Computed values

formula	symmetry	system	functional	result	experimental value
CdZn$_{4}$Se$_{5}$	No. 160	(0001)-plane biaxial strain: -0.75%	GGA-PBEsol	energy relative to the unstrained cell 0.966 meV/atom; mean in-plane stress, positive in tension -0.887 GPa	-
brookite TiO$_{2}$	No. 61	-	r²SCAN	static dielectric constant 62	static permittivity = 80 (brookite, natural mineral sample)
Ru$_{4}$S$_{3}$OCl$_{4}$	No. 156	-	rVV10	formation energy -0.6 eV per atom	-
BaVZnF$_{6}$	No. 149	-	GGA-PBEsol	volume 16 Å³ per atom	-
Ga$_{2}$Al$_{3}$P$_{2}$As$_{3}$	No. 160	-	GGA-PBEsol	elastic constant C13 38.89 GPa; elastic constant C33 152.6 GPa; elastic constant C44 38.37 GPa; Poisson's ratio (Hill average) 0.260; Vickers hardness (empirical estimate) 6.603 GPa; longitudinal speed of sound in a polycrystal 5.908 km/s	-
Sc$_{3}$GaN$_{4}$	No. 47	(010)-plane biaxial strain: +0.8%	r²SCAN	energy relative to the unstrained cell 1.714 meV/atom; mean in-plane stress, positive in tension 3.280 GPa	-
CaPdGa$_{2}$Sn	No. 107	-	HSE	computed band gap 0.0 eV	-
Y$_{2}$Se$_{3}$	No. 167	-	DFT-LDA	electron effective mass 0.86 electron masses	-